intermetallic Ag3Al (space group R-3m, No. 166) | r2SCAN meta-GGA | near-Fermi-level density of states (DOS, window half-width ≈ 0.2 eV) 0.281 states/eV per atom
rhodium boride (Rh2B) (space group Pnma, No. 62), (010) slab, film 5.7 angstroms in thickness | r2SCAN meta-GGA | near-Fermi-level density of states (DOS, window half-width ≈ 0.2 eV) 0.983 states/eV per atom
cobalt boride (Co3B) (space group Pnma, No. 62), (100) slab, film 5.1 angstroms in thickness | DFT (PBEsol) | near-Fermi-level density of states (DOS, window half-width ≈ 0.2 eV) 1.037 states/eV per atom | spin polarisation of the electronic states near the Fermi level -60.65 % | largest atomic spin magnetic moment 1.602 μB
intermetallic Sc4FeCo3, (100)-oriented film, ~9 Å thick ({110} of the parent cubic lattice), outermost Co replaced by Ir | DFT (PBEsol) | near-Fermi-level density of states (DOS, window half-width ≈ 0.2 eV) 0.961 states/eV per atom | spin polarisation of the electronic states near the Fermi level -37.95 % | largest atomic spin magnetic moment 2.034 μB
YMn2B2 (space group I4/mmm) | r²SCAN-L | near-Fermi-level density of states (DOS, window half-width ≈ 0.2 eV) 0.623 states/eV per atom | spin polarisation of the electronic states near the Fermi level 26.63 % | largest atomic spin magnetic moment 1.075 μB
copper indium selenide (Cu3InSe4) (space group I-42m, No. 121), (100) slab, film 14.0 angstroms in thickness | r2SCAN meta-GGA | near-Fermi-level density of states (DOS, window half-width ≈ 0.2 eV) 0.626 states/eV per atom
Y3GaSi3 (space group Imm2), (100) surface, 9.7 Å film | r2SCAN meta-GGA | near-Fermi-level density of states (DOS, window half-width ≈ 0.2 eV) 0.591 states/eV per atom
Pd4Au3 (space group Immm) | DFT (PBEsol) | near-Fermi-level density of states (DOS, window half-width ≈ 0.2 eV) 1.145 states/eV per atom
titanium sulfide (TiS2) (space group C2/m, No. 12), 2D form, number of layers: 3 | DFT-LDA | near-Fermi-level density of states (DOS, window half-width ≈ 0.2 eV) 0.169 states/eV per atom
intermetallic TaCoNi2 (space group I-4m2, No. 119), (100) slab, film 9.1 angstroms in thickness | MS-PBEl | near-Fermi-level density of states (DOS, window half-width ≈ 0.2 eV) 0.994 states/eV per atom
intermetallic Ca4La (space group R-3m, No. 166), (11-20) slab, film 7.6 angstroms in thickness | vdW-DF3-opt2 | near-Fermi-level density of states (DOS, window half-width ≈ 0.2 eV) 1.415 states/eV per atom
intermetallic Co3Pt3Ni2 (space group Immm, No. 71), (100) slab, film 9.1 angstroms in thickness | DFT-LDA | near-Fermi-level density of states (DOS, window half-width ≈ 0.2 eV) 1.416 states/eV per atom | spin polarisation of the electronic states near the Fermi level -65.58 % | largest atomic spin magnetic moment 1.906 μB
intermetallic FeCo4Ni7 (space group P-1, No. 2), (001) slab, film 6.0 angstroms in thickness | DFT (PBEsol) | near-Fermi-level density of states (DOS, window half-width ≈ 0.2 eV) 1.082 states/eV per atom | spin polarisation of the electronic states near the Fermi level -77.97 % | largest atomic spin magnetic moment 2.746 μB
intermetallic NbPd8, (100)-oriented film, ~8 Å thick ({110} of the parent cubic lattice), outermost Pd replaced by Pt | HSE06 hybrid DFT | near-Fermi-level density of states (DOS, window half-width ≈ 0.2 eV) 0.802 states/eV per atom
intermetallic MoCo8 (space group I4/mmm, No. 139), (001) slab, film 7.0 angstroms in thickness | r2SCAN meta-GGA (remark: doubtful) | near-Fermi-level density of states (DOS, window half-width ≈ 0.2 eV) 0.854 states/eV per atom | spin polarisation of the electronic states near the Fermi level -35.86 % | largest atomic spin magnetic moment 1.947 μB
LaRhAl2, (001) film, about 11 Å thick (on the ordered crystal's own axes), with In for the outermost Al | DFT (PBEsol) | near-Fermi-level density of states (DOS, window half-width ≈ 0.2 eV) 0.726 states/eV per atom